First-principles data

orthorhombic scandium(III) telluride(010) (Immm), 14.4 Å thin film | PET-OMAD-S+D3(BJ) (machine-learned potential) | surface energy 0.7 J/m2
FrAuSe (Cmcm), (100) surface, 3.6 Å film | HSE06 | surface energy 0.2 J/m2
hexagonal Mg2Tl intermetallic (P-62m), (10-10) slab, 21.1 Å thin film | r²SCAN+D4 (remark: doubtful: it includes the strain energy of another functional's geometry) | surface energy 0.7 J/m2
orthorhombic lanthanum bismuth telluride (LaBiTe) (Pnma), (100) slab, 8.0 Å thin film | r²SCAN | surface energy 1.0 J/m2
Y4C2Te (R-3m), (11-20) surface, 9.2 Å film | vdW-DF3-opt1 (remark: doubtful: it includes the strain energy of another functional's geometry) | surface energy 1.2 J/m2
rhombohedral Pt3Cu4Al intermetallic (R3m), (11-20) slab, 5.4 Å thin film | PBEsol | surface energy 1.9 J/m2
Sc6PtCu5 (Cmmm), (010) surface, 13.6 Å film | PBEsol | surface energy 1.5 J/m2
orthorhombic AuAg4Al intermetallic (Cmmm), (100) slab, 7.8 Å thin film | EAM (force field) | surface energy 1.0 J/m2